First-principles data

When the band of the antisymmetric deformation of CH3 bonded to N (4 modes per cell) at the reacting site before the step O-Hf(C5H5)(NMe2)(OH)* + H2O → O-Hf(C5H5)(OH)2* + HNMe2 (earlier: HfCp(NMe2)3 binds at O-H and loses NMe2 as HNMe2, then H2O replaces the grafted group's NMe2 with OH, releasing HNMe2) on α-cristobalite SiO2(101) with 4.9 single silanols per nm² (1.6 nm² cell) is calculated with PBEsol (remark: not checked against measurements), the infrared intensity (per cell, field normal to the surface) is 9.1 km/mol.
We ran r2SCAN on P_Si at the C core of the 90° Shockley partial dislocation in cubic SiC (F-43m) (Burgers vector 1/6⟨112⟩, line along ⟨110⟩, glide plane (111), core structure: glide set, with the double-period reconstruction, one defect per 12.3 Å of line) and found that its distance from P to its nearest atom (in the bulk, charge +1) is 1.82 Å and its Löwdin charge of P (in the bulk, charge +1) is 1.29 e.
We ran PBEsol on HSE06 geometries on a defect pair of a substitutional fluorine impurity at the oxygen site and a substitutional titanium impurity at the gallium site in β-Ga2O3 (charge +1, spin 1/2, on the O site with 3 Ga at a mean 1.91 Å and the Ga site with 6 O at a mean 2.00 Å, about C1 symmetry, nucleus: Ga with 4 O at 1.83 to 1.86 Å, 3.34 Å from the atom with the most spin) (remark: rough, as it's sensitive to the k-mesh; the isotropic part lacks core polarization) and found that its isotropic ⁶⁹Ga hyperfine coupling a is 9.58 MHz and its axial ⁶⁹Ga hyperfine coupling b (A∥ = a + 2b) is 1.27 MHz.
We ran RPBE on r2SCAN geometries on tin interstitial in amorphous Cu50Zr50 (relaxed from the largest voids, site-averaged) (remark: the same calculation in r2SCAN missed its lab check; a learned potential made the glass; other atoms move most in some hops; single hops understate the barrier to diffusion) and found that its barrier of the easiest single hop is 1.04 eV.
When Ba on Hf's site next to Ti on Hf's site in monoclinic HfO2 (P21/c) (charge -1, spin 1/2, about C1 symmetry, nucleus: O with 1 O at 2.04 Å and 3 Hf at 2.11 to 2.23 Å, with the most spin) is calculated with r2SCAN on HSE06 geometries (remark: this charge is never the stable one; in a test radical the isotropic part was over 25% off the all-electron value), the isotropic ¹⁷O hyperfine coupling a is -104 MHz and the axial ¹⁷O hyperfine coupling b (A∥ = a + 2b) is -92.8 MHz.
We ran r2SCAN on an O atom (bonded to 2 In and 2 Ga; 3.72 Å from the defect) at an O vacancy (charge 0; the missing O was bonded to 1 In and 2 Ga; nearest metals Ga at 1.6 Å, Ga at 1.6 Å, In at 2.3 Å, Ga at 3.5 Å and Ga at 3.8 Å) in amorphous indium gallium zinc oxide with an atomic ratio of In:Ga:Zn = 2:3:1 (remark: such values missed their lab check; a learned potential made the glass) and found that its quadrupole coupling C_Q of ¹⁷O is 2.69 MHz and its field-gradient asymmetry η is 0.74.
We ran r2SCAN+rVV10 on the reaction GeH3C4H9(g) → GeH2C4H9* + H* (dissociative adsorption; GeH2C4H9 goes to the Ge adatom and H to the Ge rest atom) at an adatom and the nearest rest atom (bare Ge and bare Ge) on clean Ge(111)-(2×2) with adatoms (1.66 nm² surface cell) and found that its length of the new Ge-Ge bond in the product is 2.45 Å and its length of the new H-Ge bond in the product is 1.54 Å.
We ran harmonic transition-state theory on rev-vdW-DF2 on Ta(CH3)NCl2_ad → Ta(CH3)Cl2_ad + N_ad on TaN(10-11) (ε phase, N termination) (remark: this method missed its lab check on barriers; the saddle has no imaginary mode on a rigid slab) and found that its log10 of the forward rate constant in s⁻¹ (200 °C) is -0.4, its log10 of the forward rate constant in s⁻¹ (300 °C) is 1.7, its log10 of the forward rate constant in s⁻¹ (400 °C) is 3.2 and its log10 of the backward rate constant in s⁻¹ (300 °C, per site at unit coverages) is 8.4.
When Ru diffusion along the Rh(111)/Si-terminated 3C-SiC(111) coincidence interface (4:3 supercell match, relative rotation 30°, with the strain (0.7% and 0.7%) applied to SiC) is calculated with r2SCAN (remark: this method missed its lab check; an idealized interface), the energy of the substitutional Ru above the most stable state of Ru there is 0.00 eV and the energy of the pair of substitutional Ru and a vacancy on Rh sites above the most stable state of Ru there is 1.45 eV.
We ran rev-vdW-DF2 on the reaction Al(EtCp)Cl2* → AlCl2* + (EtCp)* on Al/Ru-terminated RuAl(110) (remark: this method missed its lab check; an adsorbate's ring lies on the surface, and has nearly left its metal) and found that its activation barrier from the adsorbed reactant is 0.38 eV.
We ran RPBE on C at the coincidence interface of Ir(111) with N-terminated WC-type TaN(0001) (one solute atom per 1.02 nm², matched at 16:13 surface cells, rotated by 13.9°, TaN strained by 2.7% and 2.7%) (remark: the same calculation in r2SCAN missed its lab check; an idealized interface, with no sites tried inside the TaN; the fracture surfaces are metastable) and found that its Rice-Wang change in the work of separation per solute atom (negative if embrittling) (solute on the TaN fracture surface) is 0.83 eV.
We ran r2SCAN+rVV10 on a shorted capacitor of polar (Pca21) HfO2 (001) between Pt(110) electrodes (8 cation planes thick, fcc Pt strained to fit the film, abrupt single-domain model, polarization counted from cubic fluorite, polarized from bottom to top, with one O moved from the film's outermost layer into the electrode at the top interface, one per 79 Å², neutral cell) (remark: this method missed its lab check; the electrode is strained by up to 6.2%; an electrode reconstructed; the defect may be spread over several sites) and found that its energy to move that O into the electrode is 3.77 eV.